monoclinic bismuth indate (BiInO<sub>3</sub>) (space group C2/c) was studied in r2SCAN+SOC, where its valence-band spin-splitting energy equals 0.00 meV, its VB spin-splitting coefficient α equals 0.00 eV Å, its spin splitting of the conduction band equals 0.00 meV and its conduction-band spin-splitting coefficient α equals 0.00 eV Å. monoclinic C<sub>21</sub>H<sub>12</sub>OS<sub>2</sub> (space group P2/c) was studied in r2SCAN+SOC, where its valence-band spin-splitting energy equals 0.00 meV, its VB spin-splitting coefficient α equals 0.00 eV Å, its spin splitting of the conduction band equals 0.00 meV and its conduction-band spin-splitting coefficient α equals 0.00 eV Å. triclinic In<sub>2</sub>O(AsO<sub>4</sub>) (space group P-1) was studied in r2SCAN+SOC, where its valence-band spin-splitting energy equals 0.00 meV, its VB spin-splitting coefficient α equals 0.00 eV Å, its spin splitting of the conduction band equals 0.00 meV and its conduction-band spin-splitting coefficient α equals 0.00 eV Å. Within r2SCAN+SOC, tetragonal BiInF<sub>4</sub> (space group I4<sub>1</sub>/amd) is found to have a valence-band spin-splitting energy of 0.00 meV, a VB spin-splitting coefficient α of 0.00 eV Å, a spin splitting of the conduction band of 0.00 meV and a conduction-band spin-splitting coefficient α of 0.00 eV Å. rhombohedral Li<sub>2</sub>SnGeBr<sub>6</sub> (space group R3) was studied in r2SCAN+SOC, where its valence-band spin-splitting energy equals 16 meV, its VB spin-splitting coefficient α equals 0.28 eV Å and its spin splitting of the conduction band equals 81 meV. Within r2SCAN+SOC, monoclinic Cs<sub>3</sub>InSe<sub>3</sub> (space group C2/m) is found to have a valence-band spin-splitting energy of 0.00 meV, a VB spin-splitting coefficient α of 0.00 eV Å, a spin splitting of the conduction band of 0.00 meV and a conduction-band spin-splitting coefficient α of 0.00 eV Å. Within r2SCAN+SOC, orthorhombic Fr<sub>2</sub>NiP<sub>2</sub> (space group Cmcm) is found to have a valence-band spin-splitting energy of 0.00 meV, a VB spin-splitting coefficient α of 0.00 eV Å, a spin splitting of the conduction band of 0.00 meV and a conduction-band spin-splitting coefficient α of 0.00 eV Å. tetragonal BaSrH<sub>4</sub> (space group P4/mmm) was studied in r2SCAN+SOC, where its valence-band spin-splitting energy equals 0.00 meV, its VB spin-splitting coefficient α equals 0.00 eV Å, its spin splitting of the conduction band equals 0.00 meV and its conduction-band spin-splitting coefficient α equals 0.00 eV Å. Within r2SCAN+SOC, tetragonal Na<sub>5</sub>LaW<sub>4</sub>O<sub>16</sub> (space group I4<sub>1</sub>/a) is found to have a valence-band spin-splitting energy of 0.00 meV, a VB spin-splitting coefficient α of 0.00 eV Å, a spin splitting of the conduction band of 0.00 meV and a conduction-band spin-splitting coefficient α of 0.00 eV Å. Within r2SCAN+SOC, C8H16CuIN4S2 (space group C2/c) is found to have a valence-band spin-splitting energy of 0.00 meV, a VB spin-splitting coefficient α of 0.00 eV Å, a spin splitting of the conduction band of 0.00 meV and a conduction-band spin-splitting coefficient α of 0.00 eV Å. Within r2SCAN+SOC, ZnTiSb2O6 (space group Pm) is found to have a valence-band spin-splitting energy of 14 meV and a spin splitting of the conduction band of 0.00 meV. P2Te2S9 (space group Cc) was studied in r2SCAN+SOC, where its valence-band spin-splitting energy equals 0.00 meV, its VB spin-splitting coefficient α equals 0.07 eV Å, its spin splitting of the conduction band equals 20 meV and its conduction-band spin-splitting coefficient α equals 0.23 eV Å. tetragonal AcBi<sub>2</sub>O<sub>4</sub>Br (space group P4/mmm) was studied in r2SCAN+SOC, where its valence-band spin-splitting energy equals 0.00 meV, its VB spin-splitting coefficient α equals 0.00 eV Å, its spin splitting of the conduction band equals 0.00 meV and its conduction-band spin-splitting coefficient α equals 0.00 eV Å. Within r2SCAN+SOC, tetragonal Na<sub>2</sub>CdTiO<sub>4</sub> (space group I-4) is found to have a valence-band spin-splitting energy of 0.00 meV and a spin splitting of the conduction band of 0.00 meV. C18H54B2P2Si4 (space group P-1) was studied in r2SCAN+SOC, where its valence-band spin-splitting energy equals 0.00 meV, its VB spin-splitting coefficient α equals 0.00 eV Å, its spin splitting of the conduction band equals 0.00 meV and its conduction-band spin-splitting coefficient α equals 0.00 eV Å. NaYZn2F8 (space group I422) was studied in r2SCAN+SOC, where its valence-band spin-splitting energy equals 0.00 meV and its spin splitting of the conduction band equals 0.00 meV.